Calculated properties

monoclinic Sb2RuFeO6 in Cm, uniaxially strained by -3% along [100] by DFT-r2SCAN => mean density of states in a window of roughly ±0.2 eV centred on EF 0.285 states/eV per atom, spin polarization ratio near the Fermi energy -99.82 %, maximum local spin moment 4.051 μB, E(ε) − E(0) 4.060 meV atom⁻¹, uniaxial stress (+ tensile, − compressive) -3.004 GPa
rhombohedral Au6Si in R-3m by r²SCAN+rVV10 => mean density of states in a window of roughly ±0.2 eV centred on EF 0.269 states/eV per atom
monoclinic CoNbHfSi2 in C2/m by DFT-r2SCAN => mean density of states in a window of roughly ±0.2 eV centred on EF 0.536 states/eV per atom
trigonal Cu5AgRu2 in P3m1, at the lattice parameters of Ru2NiCu5 by DFT-r2SCAN (remark: doubtful: the average over energy may be far from the value at the Fermi level itself, and can even change the other way) => mean density of states in a window of roughly ±0.2 eV centred on EF 0.707 states/eV per atom
tetragonal AlRu3Cr2 in P4/mmm by optB88-vdW => mean density of states in a window of roughly ±0.2 eV centred on EF 0.864 states/eV per atom, spin polarization ratio near the Fermi energy 68.33 %, maximum local spin moment 1.600 μB
tetragonal LiNi8 in I4/mmm by HISS => mean density of states in a window of roughly ±0.2 eV centred on EF 0.218 states/eV per atom, spin polarization ratio near the Fermi energy -13.27 %, maximum local spin moment 0.945 μB
tetra-auricupride (CuAu), -4.5% (100) biaxial strain by DFT-PBEsol => mean density of states in a window of roughly ±0.2 eV centred on EF 0.262 states/eV per atom, average electron speed at the Fermi level 11.71 10⁵ m/s, ⟨σ∥⟩ (tension positive) -4.507 GPa
rhombohedral AlZn2Ba4 in R-3m by AM05 => mean density of states in a window of roughly ±0.2 eV centred on EF 0.940 states/eV per atom
Nb6CuAsP in P-6 by DFT (LDA) => mean density of states in a window of roughly ±0.2 eV centred on EF 0.902 states/eV per atom
UPb2 in Cmmm by DFT-HSE06 => mean density of states in a window of roughly ±0.2 eV centred on EF 0.476 states/eV per atom, spin polarization ratio near the Fermi energy 10.84 %, maximum local spin moment 2.730 μB
Pd8AgAu in P2/m by DFT-r2SCAN => mean density of states in a window of roughly ±0.2 eV centred on EF 1.645 states/eV per atom, modulus of rigidity (Hill average) 41.60 GPa, Hill-averaged Young's modulus 115.5 GPa, Hill-averaged Poisson ratio 0.388, polycrystalline longitudinal sound velocity 4.272 km/s, aggregate shear-wave velocity VS 1.826 km/s
rhombohedral VBSe in R-3m by MS-B86bl => mean density of states in a window of roughly ±0.2 eV centred on EF 0.322 states/eV per atom
tetragonal Pt3Fe5 in I4/mmm by DFT-HSE06 => mean density of states in a window of roughly ±0.2 eV centred on EF 0.467 states/eV per atom, spin polarization ratio near the Fermi energy -52.24 %, maximum local spin moment 3.417 μB
tetragonal SnRh2U2 in P4/mbm by DFT (LDA) (remark: doubtful: the average over energy may be far from the value at the Fermi level itself, and can even change the other way) => mean density of states in a window of roughly ±0.2 eV centred on EF 2.367 states/eV per atom
orthorhombic copper cadmium tin selenide in Pmm2, [001]–[010] shear strain: +1.5% by DFT-PBEsol => mean density of states in a window of roughly ±0.2 eV centred on EF 0.097 states/eV per atom, E(ε) − E(0) 0.479 meV atom⁻¹, shear stress 0.425 GPa
tetragonal Zn2Ni5Cu in I4/mmm by DFT (LDA) => mean density of states in a window of roughly ±0.2 eV centred on EF 1.118 states/eV per atom, maximum local spin moment 0.000 μB
rhombohedral GaAgMgBa in R3m, pressurized to 6 GPa by DFT-PBEsol => mean density of states in a window of roughly ±0.2 eV centred on EF 0.570 states/eV per atom, average electron speed at the Fermi level 3.342 10⁵ m/s
rhombohedral NbZrTiN2 in R3m by DFT-r2SCAN => mean density of states in a window of roughly ±0.2 eV centred on EF 0.392 states/eV per atom
trigonal InPtLaO6 in P312, at the lattice parameters of LaPtAlO6 by DFT-PBEsol => mean density of states in a window of roughly ±0.2 eV centred on EF 0.817 states/eV per atom
Zr4GaSi in I422, at 6 GPa by DFT-HSE06 => mean density of states in a window of roughly ±0.2 eV centred on EF 0.577 states/eV per atom
monoclinic NiRu4Si5 in C2/m by DFT-r2SCAN => mean density of states in a window of roughly ±0.2 eV centred on EF 0.500 states/eV per atom
tetragonal Pd8NbTi in P4/m, pressurized to 2 GPa by DFT (LDA) => mean density of states in a window of roughly ±0.2 eV centred on EF 0.915 states/eV per atom
tetragonal ZnPt5 in P4/mmm by vdW-DF-cx => mean density of states in a window of roughly ±0.2 eV centred on EF 1.259 states/eV per atom, modulus of rigidity (Hill average) 61.39 GPa, Hill-averaged Young's modulus 170.0 GPa, elastic constant C11 380.5 GPa, elastic constant C12 147.2 GPa, elastic constant C13 212.2 GPa
YScPt2 in P4/mmm by LDA (VWN) => mean density of states in a window of roughly ±0.2 eV centred on EF 0.618 states/eV per atom, average electron speed at the Fermi level 6.156 10⁵ m/s